a-SiO2 with OH:Si = 1:6 (Si36O75H6 cell), reaction Si-OH + H2S → Si-SH + H2O of one molecule with one Si-OH bond, at one 1.62 Å bond picked as typical, with the attacked Si bonded to 4 O, and the leaving O to 1 H and 1 Si at an angle of 114° to the bond, in the product | r2SCAN+rVV10 (remark: the glass is a bond-switching model) | Bader charge on Si at the site of attack: 3.13 e | Bader charge on the S atom of the molecule: -0.66 e
NH-terminated TiN(111) with NH at every N site of the next layer, reaction N-H* + SiH2(NEt2)2 → N-SiH2(NEt2)* + HNEt2 (first ligand exchange), lateral cell area of 0.93 nm² | r2SCAN+rVV10 (remark: this method missed its lab check on barriers; a higher saddle may lie on the way; crowded by its periodic images) | activation energy from the adsorbed state: 0.96 eV | ΔE‡ measured from the infinitely separated reactants: 0.12 eV
amorphous oxide with a metal composition of In:Ga:Zn = 2:1:3, In atom (with a share of the trapped electrons; neighbours O at 2.16, 2.17 and 2.19 Å; nearest metal Zn at 2.62 Å; 4.66 Å from the defect) at interstitial H (charge -1; as a hydroxyl; nearest metals Zn at 2.1 Å, Zn at 2.3 Å, Zn at 2.4 Å, In at 2.5 Å and In at 2.7 Å) | r2SCAN ΔSCF (remark: not checked against measurements; a learned potential made the glass; the structure isn't a minimum in HSE06; metals trap two of the electrons, and in HSE06 such forms are almost never as stable as charge +1; includes a lasting rearrangement of the glass; without the cell's charged background, about 0.2 eV higher per unit of positive charge) | In 3d binding energy relative to the average for indium in the defect-free film: -0.21 eV
gaseous InH2(NMe2), name: (dimethylamido)dihydridoindium | binary-encounter-Bethe (BEB) theory on G0W0 levels//ωB97X-D3(BJ) (remark: not checked against measurements) | total electron-impact ionization cross section at 10 eV: 0.357 Å² | total electron-impact ionization cross section at 12 eV: 1.01 Å² | total electron-impact ionization cross section at 15 eV: 2.49 Å² | total electron-impact ionization cross section at 20 eV: 5.55 Å² | total electron-impact ionization cross section at 30 eV: 9.82 Å² | total electron-impact ionization cross section at 50 eV: 13.3 Å²
amorphous Ga-Zn-O with Ga:Zn = 2:1, O atom (of those within 4 Å) whose 1s level changes most at an O vacancy holding one H (charge +1) | HSE06 on r2SCAN geometries (remark: such values missed their lab check; a learned potential made the glass; some sites include a lasting rearrangement of the glass) | mean ¹⁷O abs(C_Q), 8 sites bonded to 3 Ga: 5.89 MHz | average magnitude of C_Q = e²qQ/h for ¹⁷O over the 4 sites with a bonding environment of 1 Ga and 2 Zn: 5.18 MHz
1L WSe2 covered by amorphous HfO2, W atom (bonded to 5 Se at 2.49 to 2.53 Å and 2 W at 3.09 to 3.11 Å; 2.5 Å from the defect's centre; 3.1 Å into the monolayer WSe2 from the other interface) at a Se vacancy (charge 0; 1.6 Å into the monolayer WSe2 from the interface) in a stack | PBEsol ΔSCF on HSE06+D3(BJ) geometries (remark: atoms' shifts narrowly missed their lab check; one small model of the interface) | W 4f XPS shift relative to the mean line of pristine monolayer WSe2: 0.07 eV | initial-state part of the W 4f shift (relative to the mean line inside the monolayer WSe2 without the defect): 0.13 eV | final-state (screening) part of the W 4f shift (relative to the mean line inside the monolayer WSe2 without the defect): -0.06 eV
o-HfO2 in #29, substitutional Ta on the Hf site adjacent to substitutional Sr on the Hf site (Ta_Hf–Sr_Hf), ground-state configuration in each charge state | r2SCAN (remark: the supercell may bias an open shell's anisotropy; not checked against measurements) | lowest eigenvalue of the elastic dipole tensor in charge state -2, with the Fermi level at the VBM (positive for lattice expansion): 12.4 eV | intermediate principal value of the elastic dipole tensor (positive = expansive) for charge state -2, Fermi level at the VBM: 20.6 eV | largest principal elastic dipole component, q = -2, Fermi level referenced to and set at the VBM (positive sign for lattice dilation): 25.2 eV
free-standing SLG, one impact of a neutral 50 eV Ar atom, θi = 55° from the normal, impact parameters b1 = 1.92 Å and b2 = 1.27 Å (both top-layer C), Ts = 0 K, depth = 0 at the topmost host atom, negative above | r2SCAN molecular dynamics (remark: one trajectory, not a mean) | net potential-energy increase ΔEp after 26.5 fs: 10.46 eV | net potential-energy increase ΔEp after 27.4 fs: 10.90 eV | net potential-energy increase ΔEp after 36.5 fs: 13.20 eV | net potential-energy increase ΔEp after 54.1 fs: 12.41 eV | net potential-energy increase ΔEp after 72.1 fs: 12.33 eV | net potential-energy increase ΔEp after 84.1 fs: 12.83 eV
rhombohedral LaAlO3, substitutional Ni on the Al site (Ni_Al), net magnetization 0 μB (q = +1), 1 μB (q = 0) | HSE06 | (+1/0) charge transition level above the VBM: 1.24 eV | donor ionization energy (+1/0): 4.23 eV
gaseous TiCl3(OPh), name: trichloro(phenoxo)titanium | binary-encounter-Bethe (BEB) theory on G0W0 levels//ωB97X-D3(BJ) (remark: not checked against measurements) | maximum total electron-impact ionization cross section: 28.3 Å² | peak position of the electron-impact ionization cross section: 74 eV
bare θ-TaN(0001), ending in Ta, surface Ta atom (bonded to 3 N, and to Mo of the adsorbate; level with the adsorbate-free surface's top heavy atom) beside reacted MoCl5 (split into Cl2Mo (on Ta) and 3 × Cl (on Ta)), coverage 1.12 per nm² | RPBE ΔSCF on r2SCAN+rVV10 geometries (remark: its lab check passed, but had no case like this; the surface is metastable, as it has a lower form; its calibration, in a metal, may not carry over; other products may be lower) | Ta 4f7/2 core-level binding energy relative to EF (calibrated against one experimental peak): 22.23 eV
cleavage of the Sn-O bond in SnF3-OSi(OH)3 (a model cluster for Sn silicate) by aqueous HF, with 3 extra explicit water molecules and 1 M etchant, route where the new group first attaches to the metal | ωB97M-V/C-PCM//B3LYP-D4 (remark: this method missed its lab check; includes the metal's uptake of water; the metal may hold too few waters; forms with a further bridge, which can be much lower, were left out) | Gibbs energy change ΔG for forming the prereaction complex from the separated reactants at 25 °C: -109.8 kJ mol⁻¹ | activation free energy from the separated reactants to the first transition state (Sn–F bond formation) at 25 °C: -72.4 kJ mol⁻¹ | Gibbs free energy at 25 °C of intermediate Int1 (after the metal binds a new ligand other than water, before bond cleavage) referenced to the infinitely separated reactants: -125.3 kJ mol⁻¹ | Gibbs free energy change from the isolated reactants to the second transition state (hydrogen transfer) at 25 °C: -117.9 kJ mol⁻¹ | free energy of intermediate 2, with the bond unbroken and a new non-aqua ligand on the metal centre, relative to the isolated reactants at 25 °C: -127.4 kJ mol⁻¹ | Gibbs free energy change from the isolated reactants to transition state 3 (tin–oxygen bond scission) at 25 °C: -81.9 kJ mol⁻¹
aqueous oxidation of the Si-Si bond of SiH2(NH2)-SiH3 (a cluster model of silicon-rich nitride) by peracetic acid, multistep oxidation in 1 M etchant with 3 extra explicit solvent waters | LC-ωPBE-D3(BJ)/SMD//B3LYP-D4 (remark: this method missed its lab check) | ΔGIM relative to the sum of the isolated reactants (adduct intermediate, T = 25 °C): -18.7 kJ mol⁻¹ | TS2 Gibbs energy relative to the reactant asymptote, 2 Si-O bonds forming, Si-Si breaking and O-O breaking, 25 °C: 44.7 kJ mol⁻¹ | Gibbs free energy of the product complex relative to the separated reactants at 25 °C: -551.5 kJ mol⁻¹
reaction Sc(MeCp)2* + H* → Sc(MeCp)* + MeCpH* on Sc/Si-terminated ScSi(010) (axes c < a < b), MeCpH: 1-methylcyclopentadiene | optB88-vdW//rev-vdW-DF2 (remark: the same calculation in rev-vdW-DF2 missed its lab check; the saddle is only one stage's, and another may be higher; DFT didn't follow the whole path) | barrier height from the separately adsorbed reactants: 2.35 eV
antipolar orthorhombic (Pbca) Hf0.5Zr0.5O2 with Ba on 6.25% of the cation sites and W on 6.25% of the cation sites, stress-free, one quasi-random Hf14Zr14Ba2W2O64 cell | r2SCAN+rVV10 | average effective coordination number of W: 6.5 | mean bond length around W: 1.981 Å | average effective coordination number of O: 3.2 | mean bond length around O: 2.125 Å
gaseous N(OH), name: hydroxonitrogen | binary-encounter-Bethe (BEB) theory on G0W0 levels//ωB97X-D3(BJ) (remark: not checked against measurements) | total electron-impact ionization cross section at 100 eV: 3.68 Å² | total electron-impact ionization cross section at 200 eV: 3.17 Å² | total electron-impact ionization cross section at 500 eV: 1.99 Å² | total electron-impact ionization cross section at 1000 eV: 1.24 Å²